Calculated properties

Lu$_{5}$Te$_{7}$ in C2/m, (31$\bar{1}$) surface plane by DFT-r2SCAN -> surface energy 0.4 J/m2
VZn$_{2}$Al in P4/mmm by DFT-r2SCAN -> ρ 6.24 g/cm3, decomposition energy (negative if stable) -16 meV/atom, atomization energy per atom 3.00 eV per atom, electronic density of states at the Fermi level N(E$_{F}$) 0.26 per eV per atom